{"compound": "KNaIn2Te4", "space_group": "I-4", "method": "HSE06", "theoretical electronic band gap [eV]": 2.01}
{"compound": "monoclinic Hg4CdSeS4", "space_group": "C2", "method": "r²SCAN", "theoretical electronic band gap [eV]": 1.44}
{"compound": "K2CuCl2F2", "space_group": "I4/mmm", "method": "r²SCAN", "ρ [g cm⁻³]": 3.07, "energy relative to competing phases [meV/atom]": 36, "atomisation energy per atom [eV/atom]": 3.50, "density of states at the Fermi level [per eV per atom]": 0.14}
{"compound": "triclinic (PBrCl2)(POBr3)", "space_group": "P-1", "method": "r2SCAN+D4", "magnetization M [μ_B/atom]": 0.00}
{"compound": "cubic CaTbMg2", "space_group": "Fm-3m", "method": "PBE", "heat of formation [eV/atom]": -0.07}
{"compound": "orthorhombic Sr4Mn4O11", "space_group": "Amm2", "method": "r2SCAN+U", "average volume per atom [A^3/atom]": 12.6}
{"compound": "orthorhombic FeRhAs", "space_group": "Pnma", "method": "r²SCAN", "ρ [g cm⁻³]": 9.04, "density of states at the Fermi level [per eV per atom]": 0.26}
{"compound": "triclinic NbSCl3", "space_group": "P-1", "method": "r2SCAN+rVV10", "ρ [g cm⁻³]": 3.04, "atomisation energy per atom [eV/atom]": 4.18}
{"compound": "rhombohedral CoCrS2", "space_group": "R3m", "method": "r2SCAN+rVV10", "magnetization M [μ_B/atom]": 0.25}
{"compound": "rhombohedral Hg3AlAsTe3", "space_group": "R3m", "method": "r2SCAN+rVV10", "heat of formation [eV/atom]": -0.22}
{"compound": "Ra2SrTeO6", "space_group": "Fm-3m", "method": "r²SCAN", "heat of formation [eV/atom]": -2.51}
{"compound": "tetragonal SrPbFe2O5", "space_group": "P4/mmm", "method": "r²SCAN", "ρ [g cm⁻³]": 6.82, "energy relative to competing phases [meV/atom]": 73, "atomisation energy per atom [eV/atom]": 4.99}